DFT results

[r²SCAN] NbMn4Rh [F-43m]: Vzz(Nb) = -1.58 ×10²¹ V/m², electric field gradient asymmetry η at the niobium nucleus = 0.00, Nb NQCC (absolute value) = 12.2 MHz, highest nuclear quadrupole resonance frequency of niobium = 2.04 MHz, Vzz(Mn) = 1.45 ×10²¹ V/m², electric field gradient asymmetry η at the manganese nucleus = 0.50
[r²SCAN] SrRhSi2 [Cmcm]: Vzz(Sr) = -6.18 ×10²¹ V/m², electric field gradient asymmetry η at the strontium nucleus = 0.76, Sr NQCC (absolute value) = 45.6 MHz, highest nuclear quadrupole resonance frequency of strontium = 7.22 MHz, Vzz(Rh) = 5.92 ×10²¹ V/m², electric field gradient asymmetry η at the rhodium nucleus = 0.78
[r²SCAN+U+rVV10] NiFeCl5 [C2/c]: Vzz(Ni) = -5.41 ×10²¹ V/m², electric field gradient asymmetry η at the nickel nucleus = 0.35, Ni NQCC (absolute value) = 21.2 MHz, highest nuclear quadrupole resonance frequency of nickel = 10.8 MHz, Vzz(Fe) = 2.26 ×10²¹ V/m², electric field gradient asymmetry η at the iron nucleus = 0.11
[r²SCAN] Ba4Mg3Ga [P4/mmm]: Vzz(Ga) = -2.04 ×10²¹ V/m², electric field gradient asymmetry η at the gallium nucleus = 0.00, Ga NQCC (absolute value) = 8.42 MHz, highest nuclear quadrupole resonance frequency of gallium = 4.21 MHz